Calculated properties

potassium hexafluorobromate [R-3, #148], lattice fixed to that of KClF6 by RS-DDH → theoretical E_gap 6.92 eV